Ge(111), with one H on each top Ge atom, after adsorbing 0.8 O per nm², 1.25 nm² cell; r²SCAN+rVV10 (remark: this method missed its lab check on level shifts); highest occupied level of the slab's upper half (relative to vacuum): -4.59 eV; lowest unoccupied level of the slab's upper half (relative to vacuum): -3.80 eV
(11-20) face of 4H-SiC, initially bare, after uptake of 22.4 H per square nanometre, surface area of 1.07 nm² per cell; r²SCAN+rVV10 (remark: a rebuilt layer, which a real surface needn't reach; this method missed its lab check on level shifts); highest occupied level of the slab's upper half (relative to vacuum): -5.67 eV; lowest unoccupied level of the slab's upper half (relative to vacuum): -2.27 eV
α-quartz SiO2(0001) carrying 9.7 F per nm², surface area of 1.44 nm² per cell; HSE06//r²SCAN+rVV10; highest occupied level of the slab's upper half (relative to vacuum): -10.51 eV; lowest unoccupied level of the slab's upper half (relative to vacuum): -1.88 eV
β-phase Si3N4(0001) with 6.0 OH and 6.0 NH per nm² and 1.3 HCl per nm² adsorbed on it, surface area of 1.50 nm² per cell; r²SCAN+rVV10 (remark: a rebuilt layer, which a real surface needn't reach; the starting surface has a lower form); highest occupied level of the slab's upper half (relative to vacuum): -6.80 eV; lowest unoccupied level of the slab's upper half (relative to vacuum): -1.52 eV